Compound & System & Functional & Remark & μ_Cu (Hirshfeld) [Bohr magnetons] & Total magnetisation [Bohr magnetons] \\
\hline
Cu adatom on free-standing single-layer 1T-PtSe$_{2}$ with a V_Pt monovacancy & binding site reached from above the sheet & r2SCAN+rVV10 & the spin state depends on the k-mesh & 0.09 & 1 \\
one Cu atom on defect-free freestanding single-layer InSe & at the relaxed adatom position & r2SCAN+rVV10 & the spin state depends on the k-mesh & 0.03 & 1 \\